With ωB97M-V//r²SCAN+rVV10 with a CCSD(T) cluster correction, we obtain for the etch step (*Si)3SiH + HF(g) + HF(g) → (*Si)3SiF + HF(g) + H2(g) (HF replacing H, with a second HF as the proton's relay) on Si(111):H with one H per top Si (1.15 nm² surface cell) (remark: not checked against measurements) an initial-state coadsorption energy E_coads for both molecules (negative values indicate binding) of -0.42 eV, an energy of the separated products relative to the separated reactants of -0.91 eV, a ΔE from separated reactants to adsorbed products, prior to desorption of -1.22 eV and an E_des,total (both gaseous products) of 0.30 eV.
Calculations on the etch step (*O)SiF3 + HF(g) + NH3(g) → *OH + NH3(g) + SiF4(g) (HF breaking the last Si-O back bond, with NH3 as the proton's relay; once the site has reacted with 2 HF) on amorphous SiO2 with 4.1 OH per nm² (at a site where one Si atom starts bonded to F at 1.56, F at 1.57, F at 1.57, O at 1.60 Å, 1.45 nm² cell) with r²SCAN+rVV10 (remark: not checked against measurements; one patch of a glass that a learned potential made; one site of one small amorphous model; the surface is metastable, as it has a lower form) yield an initial-state coadsorption energy E_coads for both molecules (negative values indicate binding) of -1.40 eV, an energy of the separated products relative to the separated reactants of -0.21 eV, a ΔE from separated reactants to adsorbed products, prior to desorption of -1.19 eV and an E_des,total (both gaseous products) of 0.98 eV.